Calculated properties

At the PET-OMat-S (machine-learned potential) level, Ca substituting for Mg in MgSc2In (space group Fm-3m) (1 in 8) shows a substitution energy of 0.99 eV.
According to DFT-LDA, cobalt replacing silicon in WHfSi (space group #62) (1 of 8 replaced) (remark: doubtful: it includes the strain energy of another functional's geometry) has a substitution energy of 1.81 eV.
At the HSE level, gold replacing rhodium in RhMoNbTa (space group #216) (1 of 8 replaced) (remark: doubtful: it includes the strain energy of another functional's geometry) shows a substitution energy of 1.60 eV.
At the r2SCAN+D3(BJ)-ATM level, gallium replacing zinc in ZnRb2AsH (space group #11) (1 of 6 replaced) shows a substitution energy of 0.57 eV.
At the r²SCAN level, chromium replacing iron (9-fold site) in Al4Fe3 (space group #139) (1 of 15 replaced) (remark: doubtful: it includes the strain energy of another functional's geometry) shows a substitution energy of -0.41 eV.
According to optB88-vdW, arsenic replacing nitrogen (site 2 of 2) in Sc3MgN (space group #1) (1 of 6 replaced) (remark: doubtful: it includes the strain energy of another functional's geometry) has a substitution energy of 3.16 eV.
According to PET-OMAD-S (machine-learned potential), B substituting for Si in Ag2ZnSiTe4 (space group I-42m) (1 in 5) has a substitution energy of 1.03 eV.
According to PET-OMat-S (machine-learned potential), molybdenum replacing titanium (site 1 of 3) in Cu3CoTi4 (space group #99) (1 of 16 replaced) has a substitution energy of 0.43 eV.
According to SevenNet-l3i5 (machine-learned potential), gallium replacing boron (7-fold site) in NiB4 (space group #166) (1 of 52 replaced) has a substitution energy of -0.04 eV.
According to HSE, Rh substituting for Ir in IrPt3 (space group Pm-3m) (1 in 8) (remark: doubtful: it includes the strain energy of another functional's geometry) has a substitution energy of -0.45 eV.
According to r²SCAN, platinum replacing iridium in Ir2MoTa (space group #123) (1 of 16 replaced) has a substitution energy of -0.24 eV.
According to GGA-PBEsol, titanium replacing vanadium (site 2 of 2) in VSc3O6 (space group #148) (1 of 4 replaced) has a substitution energy of -1.97 eV.
At the MACE-MPA-0 (machine-learned potential) level, nickel replacing zinc (4-fold site) in Al4InZn3Sr2 (space group #21) (1 of 9 replaced) shows a substitution energy of -0.11 eV.
According to r2SCAN+rVV10, Fe substituting for Ru (site 2 of 2) in Mg3RuO6 (space group R-3) (1 in 4) (remark: doubtful: it includes the strain energy of another functional's geometry) has a substitution energy of 0.00 eV.
According to rev-vdW-DF2, As substituting for Ag in AgAlTe2 (space group I-42d) (1 in 8) (remark: doubtful: it includes the strain energy of another functional's geometry) has a substitution energy of 1.75 eV.
At the r²SCAN level, mercury replacing cadmium (next to 4 Te) in Cd2PbSTe2 (space group #156) (1 of 8 replaced) shows a substitution energy of 0.77 eV.
According to r2SCAN+rVV10, nickel replacing lead in scrutinyite (PbO2) (1 of 8 replaced) has a substitution energy of 1.67 eV.
At the MACE-MPA-0 (machine-learned potential) level, silver replacing manganese in NaCl-type MnN (1 of 16 replaced) (remark: not the ground state) shows a substitution energy of 3.40 eV.
At the PET-OMat-S (machine-learned potential) level, zirconium replacing yttrium in BiY2O2 (space group #139) (1 of 10 replaced) shows a substitution energy of 1.04 eV.
According to r2SCAN+D3(BJ)-ATM, Bi substituting for Te in Zn4Se3Te (space group Pmm2) (1 in 4) has a substitution energy of 1.74 eV.
According to PET-OMat-S (machine-learned potential), aluminum replacing nickel (8-fold site) in Ni3IrHf2Si4 (space group #115) (1 of 12 replaced) has a substitution energy of 0.64 eV.
At the SevenNet-l3i5 (machine-learned potential) level, nickel replacing palladium (site 1 of 5) in AlZnPd14 (space group #123) (1 of 28 replaced) shows a substitution energy of 0.48 eV.
At the PET-OMat-S (machine-learned potential) level, silicon replacing nitrogen in In5N2As3 (space group #8) (1 of 6 replaced) shows a substitution energy of 0.49 eV.
At the GGA-PBEsol level, lutetium replacing titanium in ramsdellite TiO2 (1 of 8 replaced) shows a substitution energy of 1.90 eV.